At the vdW-DF-cx level, a (0001) slab of trigonal Ta2CTe2 [P3m1, trigonal] shows a surface energy of 0.21 J/m². At the DFT-r2SCAN level, the (001) surface of Pb16Zn4Ti4Nb7AsO48 [Cm] shows a surface energy of 0.78 J/m².